Simulation summary

Compound  Space group  Case  Method  Result
KLaZr2O6  No. 123  -  MACE-MPA-0 (machine-learned potential)  compression modulus 164 GPa
In2B2Al3As7  No. 160  under biaxial strain of -3% in the (0001) plane  DFT-LDA  volume 20.2 Å^3/atom
In4NAs2Sb  No. 160  -2% strain applied along the [0001] axis  optB88-vdW  computed band gap 0.00 eV
HfNb2AlC2  P63/mmc  -  HSE06 hybrid DFT  computed band gap 0.00 eV